Simulation summary

We ran the study of doping limits (r²SCAN, against HSE06's band edges) on PtGeS (Pca21, No. 29) and found that its n-type pinning energy below the CBM is -0.80 eV and its p-type Fermi level limit above E_v is -0.40 eV.
We ran the study of adsorption in HSE06+D4 (starting from r²SCAN's structures) on the (010) surface of Ba3CaO4 (Amm2) and found that its ΔE_ads of F (HSE06-D4) is 0.021 eV.
We ran r²SCAN+rVV10 on a (001) slab of HgAg4Ge2S7 (Cc, No. 9) and found that its surface energy is 0.45 J m-2.
We ran DFT (r2SCAN) on a H_i center in nickel silicide Ni3Si (Pm-3m, No. 221) and found that its interstitial hydrogen binding energy is 0.06 eV, its lattice volume expansion due to a single hydrogen interstitial is 2.6 Å^3 and its H-induced change in net cell magnetic moment (one atom added) is 0.00 μ_B.
We ran the study of a defect (r²SCAN, against HSE06's band edges) on a Ni_i center in Sc2Se2S (C2/m, No. 12) and found that its defect formation energy at mid-gap under the most favorable growth conditions is 0.41 eV and its formation energy of the interstitial with the Fermi level at midgap, referenced to the pure element is 0.41 eV.
When a neutral V_Br center in Rb2SbBr5 (I4mm, No. 107) is calculated with r²SCAN+rVV10, the change in net magnetic moment per vacancy is 1 μ_B.
When ScSbS3 (P21/m) is calculated with r²SCAN+rVV10, the crystallographic density D_x is 3.76 g/cm^3, the formation energy with respect to competing phases is 48 meV atom⁻¹ and the atomisation energy per atom is 4.45 eV atom⁻¹.
When a (110) slab of tantalum rhenium silicide TaReSi (Ima2, No. 46) is calculated with DFT (r2SCAN), the WF is 4.25 eV.